Computed values

PtCo8 (space group I4/mmm), using the Co8Ni cell parameters; DFT (r2SCAN); net magnetic moment μ: 1.67 μB per atom
MnPt14Sn (space group P4/mmm); DFT (r2SCAN) (remark: doubtful: the k-mesh, or the interpolation on it, may be too coarse); a: 5.569 Å; c: 7.981 Å
MnSn2Te4 (space group R-3m); vdW-DF-cx (remark: doubtful: it includes the strain energy of another functional's geometry); formation enthalpy: -0.19 eV/atom
Al3Cu2Co2 (space group I4mm); hybrid DFT (HSE06) (remark: doubtful); atomic volume: 12.5 A^3/atom
NiFeYBaO5 (space group P4mm); DFT-PBEsol (remark: doubtful); formation enthalpy: -2.24 eV/atom
ordered In0.8Al0.2P0.6Sb0.4 (space group Imm2), at 4 GPa; hybrid DFT (HSE06); longest P bond length in the first coordination shell: 2.543 Å; change in cell volume: -5.634 %
Cu3Pd5 (space group P4/mmm), using the Au5Cu3 cell parameters; DFT (r2SCAN); mean distance to the closest neighbouring atom: 2.718 Å; mean bond length between the Pd site and its 12 nearest neighbours: 2.809 Å
ordered Mg0.4Zn0.6S0.4Se0.6 (space group Imm2), biaxially strained by +1% in the (010) plane; vdW-DF2; orientationally averaged effective hole mass (harmonic average): 0.444 m0
Ru4TaGe3 (space group I4/mmm); SCAN; near-Fermi-level density of states (DOS, window half-width ≈ 0.2 eV): 0.745 states/eV per atom
LuHfNO2 (space group Imma); TASK; median ħω of optical transitions: 8.637 eV
VHfSe3Te (space group Pm), spins antiparallel between neighbouring (001) planes; r2SCAN+D3(BJ) (remark: doubtful: it includes the strain energy of another functional's geometry); relative energy vs. FM start: 74.04 meV per V atom
KBrF2 (space group R-3m); hybrid DFT (HSE06); formation enthalpy: -1.83 eV/atom